First-principles data

La-Au-Pb compound LaAuPb (P63mc)
functional: r²SCAN
net magnetic moment: 0.00 μB per atom

Fe4SiP3 (Pm)
functional: r²SCAN
bulk modulus: 179 GPa

VMoMn (I4mm)
functional: r²SCAN
density: 7.87 g/cm³
cohesive energy: 4.54 eV/atom
states at Fermi level: 0.438 per eV per atom

Sc-Zr-In compound Sc3Zr15In2 (Pm)
functional: r²SCAN
bulk modulus: 88 GPa

melanothallite (Cu2OCl2)
functional: r2SCAN+rVV10
density: 4.18 g/cm³
energy above competing phases: 9 meV/atom
cohesive energy: 3.54 eV/atom
experiment: density 4080 kg/m³

KTcO3 (Pm-3m), double counting: following, kelvin: 600
functional: PBEsol+DMFT at 600 K
magnetic ions' share of the states at the poorer edge of the gap by DMFT, taken as 0 if there is no gap or a wide band sets it: 0.0 %

lithium barium tin selenide Li2BaSnSe4 (I-42m)
functional: PBE
volume: 27.7 Å³ per atom

RhPS (Pmn21)
functional: HSE06
computed band gap: 1.24 eV

Mn-Pt-Zn compound Mn2Pt5Zn (P4mm)
functional: r²SCAN
energy above competing phases: 63 meV/atom
states at Fermi level: 0.32 per eV per atom

KVMoO6 (Cm)
functional: r²SCAN
volume: 14.6 Å³ per atom

Pr2NiO3F2 (Cccm)
functional: r2SCAN+U
remark: 4f moments left out
largest atomic moment: 1.67 μB
magnetisation: 0.00 T
lead of parallel spins over the best other order: -86 meV per magnetic atom

potassium manganese iron sulfide K3MnFeS4 (P212121)
functional: r2SCAN+rVV10
largest atomic moment: 3.80 μB
magnetisation: 0.00 T
lead of parallel spins over the best other order: -412 meV per magnetic atom

CaPtO2(OH)2 (Fdd2), no spin
functional: r2SCAN+rVV10
computed least direct gap: 1.90 eV

NbI3Br2 (C2/m)
functional: HSE06
computed least direct gap: 1.75 eV

yttrium beryllium sulfide Y2Be2S (R-3m)
functional: r²SCAN
volume: 18.7 Å³ per atom

chromium tantalum oxide CrTa2O6 (P21/c)
functional: r2SCAN+U+rVV10
formation energy: -2.89 eV per atom

RbZn2(BO3)Cl2 (R32)
functional: r²SCAN
volume: 21.7 Å³ per atom

strontium gallium molybdenum oxide Sr2GaMoO6 (R-3)
functional: r²SCAN
net magnetic moment: 0.10 μB per atom

CoCO2Br2 (I-42d), transition: Néel
functional: r2SCAN+rVV10 fit to orders, Monte Carlo
Néel temperature by the fit to orders: 134 K

S4I (C2/c)
functional: r2SCAN+D4
density: 2.72 g/cm³
energy above competing phases: 18 meV/atom

yttrium magnesium hydride Y3MgH4 (P4/mmm)
functional: r²SCAN
density: 3.90 g/cm³
energy above competing phases: 2 meV/atom
cohesive energy: 3.55 eV/atom
states at Fermi level: 0.30 per eV per atom

wurtz-stannite Ag2CdSiS4
functional: HSE06
net magnetic moment: 0.00 μB per atom

barium scandium fluoride BaSc2F8 (Cmmm)
functional: r2SCAN+rVV10
formation energy: -4.23 eV per atom

LiBa3CoVO8 (P3m1)
functional: r²SCAN
density: 5.13 g/cm³
energy above competing phases: 23 meV/atom
cohesive energy: 5.43 eV/atom

K2NiF4-type Sr2MnO4
functional: r2SCAN+rVV10
net magnetic moment: 0.00 μB per atom

silver lead fluoride AgPbF4 (I4/mcm)
functional: r²SCAN
computed least direct gap: 0.96 eV

cesium iron hydride Cs2FeH5 (Cm)
functional: r²SCAN
net magnetic moment: 0.00 μB per atom

AlPO4 (P21)
functional: HSE06
formation energy: -2.78 eV per atom
experiment: AlPO4 (phase not stated): formation enthalpy -1733.8 kJ/mol, or -2.9949 eV/atom (single crystal, 298 K)

cubic BaZrO3 (Pm-3m)
functional: r2SCANh
computed band gap: 4.58 eV
experiment: band gap 5.33 eV (cubic perovskite)

ordered Cs1.5Li1.5As (P-3m1)
functional: HSE06
computed band gap: 1.77 eV

Nb-Ni-Ga compound NbNiGa (Cmcm)
functional: r²SCAN
formation energy: -0.42 eV per atom

gold thorium fluoride Au2ThF6 (Ibam)
functional: r2SCAN+rVV10
formation energy: -2.66 eV per atom